We ran DFT-r2SCAN on the (101̄0) face of MgYAl [P6̄2m, hexagonal] (thickness t = 19.0 Å) and found that its average nearest-neighbor distance ⟨dNN⟩ is 2.944 Å, its geometric slab thickness excluding atomic radii is 17.89 Å and its minimum interatomic distance is 2.832 Å.
We ran DFT-HSE06 on the (110) face of RbAgC₂ [P4/mmm, tetragonal] (thickness t = 18.9 Å) and found that its average nearest-neighbor distance ⟨dNN⟩ is 1.940 Å, its geometric slab thickness excluding atomic radii is 16.10 Å and its minimum interatomic distance is 1.237 Å.
When the (111) face of Ti₆Al₂C [Fm3̄m, cubic] (thickness t = 4.7 Å) is calculated with DFT-PBEsol, the average nearest-neighbor distance ⟨dNN⟩ is 2.236 Å, the geometric slab thickness excluding atomic radii is 2.381 Å and the minimum interatomic distance is 2.051 Å.
We ran DFT-r2SCAN on the (110) face of VMnRuCo [F4̄3m, cubic] (thickness t = 4.1 Å) (remark: doubtful) and found that its average nearest-neighbor distance ⟨dNN⟩ is 2.447 Å, its geometric slab thickness excluding atomic radii is 2.828 Å and its minimum interatomic distance is 2.378 Å.